Calculated properties

| formula | space group | system | functional | remark | result |
|---|---|---|---|---|---|
| cubic Fe-Co compound Fe7Co | Im-3m | neutral missing iron atom (v_Fe) (next to 8 Fe), calculated in a cell of 32 atoms | GGA-PBEsol | - | DOS within ~0.4 eV of EF 0.884 states/eV per atom; spin polarisation near the Fermi level 12.32 %; net magnetic moment of the simulation cell (spin only) 68.91 Bohr magnetons; max. atomic spin moment ms 2.467 Bohr magnetons |
| hP12-WB2 | P63/mmc | neutral B vacancy (site 1 of 3), 48-atom cell | r2SCAN+rVV10 | - | DOS within ~0.4 eV of EF 0.286 states/eV per atom |
| orthorhombic hafnium tantalum zirconium silicide HfTa2ZrSi4 | Pmm2 | +2% biaxial epitaxial strain on (001), i.e. {10-10} referred to the hexagonal parent cell | GGA-PBE | - | DOS within ~0.4 eV of EF 0.459 states/eV per atom |
| hexagonal niobium sulfide NbS2 | P6_3/mmc | neutral nitrogen interstitial defect (N_i), calculated in a cell of 24 atoms | optB88-vdW | doubtful | DOS within ~0.4 eV of EF 0.469 states/eV per atom |
| monoclinic SnSi4CGe4 | Cm | - | GFN1-xTB (tight binding) | - | DOS within ~0.4 eV of EF 0.113 states/eV per atom |
| rutile RuO2 | - | neutral missing ruthenium atom (v_Ru), calculated in a cell of 24 atoms | GGA-PBE | - | DOS within ~0.4 eV of EF 0.537 states/eV per atom |
| Si2CGe | R3m | neutral C vacancy, 28-atom cell | GGA-PBE | - | DOS within ~0.4 eV of EF 0.180 states/eV per atom |
| cubic ZrN | - | - | vdW-DF2 | - | DOS within ~0.4 eV of EF 0.336 states/eV per atom |
| η-TiNi3 | - | - | r2SCAN+rVV10 | - | DOS within ~0.4 eV of EF 0.297 states/eV per atom |
| fluorite-type LuH2 | Fm-3m | - | r2SCAN meta-GGA | - | DOS within ~0.4 eV of EF 0.181 states/eV per atom |
| trigonal Mg-Y-Ag compound MgYAg | P31m | - | rSCAN | - | DOS within ~0.4 eV of EF 0.806 states/eV per atom |
| monoclinic palladium platinum germanide PdPtGe | Pm | - | GGA-PBEsol | - | DOS within ~0.4 eV of EF 0.220 states/eV per atom |